At the PBEsol ΔSCF on r²SCAN+rVV10 geometries level, a surface O atom (bonded to H and 2 Ga; 1.8 Å below the adsorbate-free surface's top heavy atom) beside reacted F2 (split into F (on Ga and Zn) and F (on Ga)) on amorphous InGaZnO₄ with 6.9 OH groups/nm² (coverage 0.86 × 10¹⁴ cm⁻²) (remark: its lab check passed, but had no case like this; one small patch, and a learned potential made the glass; the surface is metastable, as it has a lower form; other products may be lower) shows a binding energy E_b of the oxygen 1s level with respect to the vacuum level of the surface without adsorbates (calibrated to one measured line) of 536.16 eV and a XPS chemical shift of O 1s from the substrate component of 1.51 eV.

At the DFT (r2SCAN) level, an O vacancy near the interface of amorphous Al2O3 on amorphous In3GaZn2O8 (2.1 Å into the amorphous Al2O3 from interface 2, total charge +1, reaction: H in the O vacancy → the vacancy + H on a nearby anion) (remark: one path at one site in one model; not checked against measurements) shows a forward activation energy of 3.02 eV.

At the RPBE//rev-vdW-DF2 level, the CH₃C(O)CHCHCHCH* + O* → CH₃C(O)CHCHCHC* + OH* step on the (0001) surface of Ru (remark: close to its periodic image, so may depend on the cell's size) shows an E_act vs. separately adsorbed reactants of 1.38 eV.

At the ωB97X-D3(BJ) level, gaseous GeFCl⁻ (doublet, anion of: chlorofluorogermylene) shows a Ge-F internuclear distance of 1.830 Å, a Ge-Cl internuclear distance of 2.336 Å and an angle subtended at Ge by Cl and F of 96 deg.

At the r²SCAN+rVV10 level, the reaction In* + 3 HCl(g) + 2 NMe3(g) → In vacancy holding 3 H + InCl3(NMe3)2(g) at a top In atom (originally bonded to 5 O) on bare bixbyite-type In₂O₃(111) (lateral cell area of 1.78 nm²) (remark: not checked against measurements) shows an overall reaction energy per atom removed of -4.05 eV.

At the CCSD(T)//ωB97X-D3(BJ) level, the reaction MnBr₃(g) + e⁻ → MnBr₂⁺(g) + Br(g) + 2e⁻ (remark: not checked against measurements) shows a thermochemical onset at 0 K of 11.39 eV.

According to ωB97M-V/SMD//B3LYP-D4, NH₃-assisted hydrolysis of the Si–N bond in the silicon nitride cluster model Si(NH₂)₂(OH)-NHSiH₃ in aqueous solution (with 3 extra explicit water molecules and 1 M etchant, via an associative route) (remark: this method missed its lab check; the change with temperature is unreliable; ωB97M-V's Si-N barriers are far below those from measured etch rates) has an overall free-energy barrier ΔG‡ (80 °C, largest climb from the reactants or any earlier minimum) of 69.8 kJ mol⁻¹ and a common logarithm of the transition-state theory (TST) rate per bond per second in 1 molar etchant at 80 °C of 2.5.

According to harmonic transition-state theory on rev-vdW-DF2, the reaction CH3NC(CH2)NCH3* → CH3NCNCH3* + CH2* on Si-terminated CoSi2(111) (remark: this method missed its lab check on barriers; no saddle, as the path falls straight to the products) has a log10(k_1/s⁻¹), forward step, T = 200 °C of 2.3, a log10(k_1/s⁻¹), forward step, T = 300 °C of 4.5, a log10(k_1/s⁻¹), forward step, T = 400 °C of 6.0 and a log10 of the reverse rate coefficient in s⁻¹ per surface site at 300 °C, for unit coverages of the reacting species of 3.3.